Simulation summary

| compound | symmetry | case | method | remark | result |
|---|---|---|---|---|---|
| alpha-quartz SiO2 | P3221 | C on O's site next to N on O's site, in its lowest form at each charge | r²SCAN | depends on the cell's size; not checked against measurements | defect relaxation volume in charge state +1 at EF = E_VBM -21.0 Å3; defect relaxation volume in charge state +1 at EF = E_CBM -6.1 Å3; sensitivity of the defect formation energy to biaxial tensile strain in the (001) plane, charge state +1, electron chemical potential at the VBM 118 meV/%; strain derivative of the defect formation energy for uniaxial stress along [100] (tensile strain positive), charge state +1, EF at the VBM, minimum over defect orientations -19 meV/%; formation energy change per unit tensile strain under [100] uniaxial stress, highest value over orientations, q = +1, EF at the valence band maximum 122 meV/% |
| clean ruthenium (10-10) surface | - | ordered monolayer of the phosphonic acid C8H19O3P (R-PO(OH)2 → RPO3H* + ½ H2, R = octyl) | rev-vdW-DF2 | this kind of calculation missed its lab check | grafting density that minimizes the energy per molecule (candidates 3.49 and 4.36) 4.36 molecules/nm² |